Calculated properties

Q: What does r2SCANh give for perovskite CsCaH3?
A: The calculated band gap is 4.3 eV.

Task: estimate the r2SCAN+rVV10 result for C1 Cl2 N1 Sc3 (space group P3m1).
Answer: density 3.45 g/cm³ and cohesive energy 5.85 eV/atom

Task: estimate the DFT (r2SCAN) result for C2 Cr1 La1 (space group Cc).
Answer: density 6.01 g/cm³, cohesive energy 5.83 eV/atom and states at Fermi level 0.24 per eV per atom

Q: What does DFT (PBE) give for Rb2OsO5 (space group I4mm)?
A: The calculated band gap is 1.5 eV.

Task: estimate the r2SCAN+rVV10 result for Fe1 N1 Na1 (space group P4/nmm).
Answer: volume 16 Å³ per atom

Task: estimate the r2SCAN+rVV10 result for H2 Mn1 N1 Na3 (space group P4/nmm).
Answer: formation energy -0.3 eV per atom

Task: estimate the DFT (r2SCAN) result for Fe3 Te1 (space group P-3m1) (remark: the magnetic order is undecided).
Answer: largest atomic moment 2.83 μB, magnetisation 0.00 T, size of the spin polarisation at Fermi level 0.0 % and lead of parallel spins over the best other order 0.0 meV per magnetic atom

Task: estimate the HSE06 with spin-orbit coupling result for Cs3 Sb7 (space group Cm).
Answer: valley splitting of the valence edge in HSE06 0.000 meV and excess of the least direct gap over the band gap with spin-orbit coupling in HSE06 0.18 eV

Task: estimate the DFT (PBEsol) result for Ra2YInO5 (space group Ima2).
Answer: density 7.42 g/cm³

Q: What does r2SCAN+rVV10 give for AgBiPd2O6 (space group Cmmm)?
A: The magnetic moment is 0.0 μB per atom.

Task: estimate the r2SCAN+rVV10 result for Cs1 Sb1 Sr1 (space group P4/nmm).
Answer: volume 47 Å³ per atom

Task: estimate the r2SCAN+rVV10 result for Mg3GeS4 (space group Cmmm).
Answer: magnetic moment 0.0 μB per atom

Q: What does r2SCAN+U give for Na2NiTiO4 (space group Pmma)?
A: The magnetic moment is 0.0 μB per atom.

As measured, Sb2O3 (phase not stated) has a density of 5.75 g/cm³ (pigment, from specific gravity) and a cohesive energy of 4.14 eV per atom (heats of formation).
Task: estimate the r2SCAN+rVV10 result for Sb2O3 (space group P21).
Answer: density 5.63 g/cm³, energy above competing phases 19 meV/atom and cohesive energy 4.26 eV/atom

Task: estimate the r2SCAN+rVV10 result for Co1 Ge1 H2 Sc1 (space group P-6m2).
Answer: calculated band gap 0.0 eV

Task: estimate the DFT (r2SCAN) result for Cs2Rb2Ni3In5 (space group P-3m1).
Answer: magnetic moment 0.0 μB per atom